We ran PBEsol on a (100) slab of tetragonal Ni2LaP2 (space group I4/mmm) (film 7.9 angstroms in thickness) and found that its density of states N(E) averaged over approximately E_F ± 0.2 eV is 0.679 states/eV per atom.
When hexagonal NiCeAs (space group P63/mmc) is calculated with r2SCAN (remark: doubtful), the density of states N(E) averaged over approximately E_F ± 0.2 eV is 0.865 states/eV per atom and the spin polarization P close to the Fermi level is 72.79 %.
We ran PBEsol on fluorite-type cobalt disilicide and found that its density of states N(E) averaged over approximately E_F ± 0.2 eV is 0.346 states/eV per atom and its average Fermi velocity is 7.450 10⁵ m/s.
We ran PBEsol on cubic indium metal (space group Fm-3m) and found that its density of states N(E) averaged over approximately E_F ± 0.2 eV is 0.459 states/eV per atom and its average Fermi velocity is 14.14 10⁵ m/s.